First-principles data

formula; method; interface energy [J/m²]
Zr3Au on CdZnTe2(001); r²SCAN; 0.02
ZrOs2 on GaN(0001); r²SCAN; 0.81
Li on 3C-SiC(100); r²SCAN; 1.20
Ni3Si on ZnO(0001); r²SCAN; 1.66
Rh3Se8 on Si(001); r²SCAN; 0.67
Y3Si5 on Si(111), with segregated Hf; r²SCAN; -0.07
Sc3Si5 on ZnSe(110); r²SCAN; 0.00
Sc on O-terminated diamond(100); r²SCAN; -7.21
RhTe2 on AlGaSb2(001); r²SCAN; 0.42
TaNi2 on β-Ga2O3(001); r²SCAN; 1.08
Pt5Ga3 on AlN(000-1); r²SCAN; 1.58
WIr3 on InP(100); r²SCAN; 0.85
Ti2Cu3 on β-Ga2O3(001); r²SCAN; -2.93
Ta3B4 on Ga2AsP(001); r²SCAN; 1.59
IrO2 on AlP(001); r²SCAN; -4.19
Ti2AlC on CdSe(0001); r²SCAN; -0.72
Sc5Si3 on Si(100), with Hf segregation; r²SCAN; 0.63
Mo on AlP(110); r²SCAN; 1.41
TiTe on β-Ga2O3(001); r²SCAN; -2.08
ScNi2Ga on ZnO(000-1); r²SCAN; -2.66
Ir on InAlP2(001); r²SCAN; 0.63
PtSi on Si(111), with Al segregation; r²SCAN; 0.56
Au on ZnSe(001); r²SCAN; 0.82
Ti2AlN on AlN(0001); r²SCAN; -0.83